DFT results

Q: What does DFT-r2SCAN give for Zn2Si2SbAs3 (space group C2)?
A: The net magnetic moment μ is 0.0 μB/atom.

Task: estimate the DFT-HSE06 result for PrRhI (space group P4/nmm) (remark: 4f levels left out).
Answer: calculated energy band gap 0.0 eV

Q: What does optB86b-vdW give for Ca4Se3 (space group R-3m)?
A: The heat of formation is -1.8 eV per atom.

Q: What does DFT-r2SCAN give for the (310) surface plane of LiTi4N4 (space group I4/m)?
A: The electron work function is 3.0 eV.